Q: What does r2SCAN meta-GGA give for Rh8Pt2Al (space group C2/m, #12)?
A: The real part of the dielectric function at 633 nm is -31 and the imaginary permittivity ε″ at 633 nm is 30.

Q: What does r2SCAN meta-GGA give for SrLa2PtO5 (space group P4/mbm, #127)?
A: The average electron effective mass is 0.90 m_0.

Q: What does r2SCAN meta-GGA give for CaCu2ZnSi (space group Imm2, #44)?
A: The stiffness coefficient c44 is 35.9 GPa, the stiffness coefficient c55 is 30.2 GPa and the stiffness coefficient c66 is 22.0 GPa.

Q: What does r2SCAN meta-GGA give for IrAsTe (space group P213, #198)?
A: The stiffness coefficient c11 is 326 GPa, the stiffness coefficient c12 is 65.0 GPa and the stiffness coefficient c44 is 86.8 GPa.

Task: estimate the r2SCAN+U result for MnInF4 (space group P-1, #2).
Answer: stiffness coefficient c44 33.0 GPa, stiffness coefficient c55 27.9 GPa, stiffness coefficient c66 35.6 GPa, stiffness coefficient c14 -11.0 GPa, stiffness coefficient c15 10.0 GPa and stiffness coefficient c16 22.2 GPa

Q: What does r2SCAN+rVV10 give for K6Na3AlSb4 (space group P63/mmc, #194)?
A: The electric field gradient V_zz at K is 1.42 ×10²¹ V/m², the EFG asymmetry (K) is 0.06, the K quadrupolar coupling magnitude is 2.08 MHz, the highest-frequency K NQR line is 1.04 MHz, the electric field gradient V_zz at Na is -0.46 ×10²¹ V/m² and the EFG asymmetry (Na) is 0.81.

Q: What does r2SCAN+U give for MgNi2(SeO3)2Cl2 (space group C2/m, #12)?
A: The nearest-neighbour Se–O distance is 1.70 Å, the nearest-neighbour Mg–O distance is 2.01 Å, the nearest-neighbour Ni–O distance is 2.05 Å and the nearest-neighbour Ni–Cl distance is 2.38 Å.

Task: estimate the r2SCAN meta-GGA result for ErAg2In (space group Fm-3m).
Answer: real part of the dielectric function at 633 nm -0.18 and imaginary permittivity ε″ at 633 nm 23